Calculated properties

Q: What does scalar-relativistic ωB97M-V give for the P–Sb pair (neutral atoms, isolated) (lowest electronic state found, classical scattering by the repulsive part of the potential, by centre-of-mass energy) (remark: not checked against measurements; the basis may hold a barely bound electron too tightly)?
A: The momentum-transfer cross section (at 3000 eV) is 0.616 Å².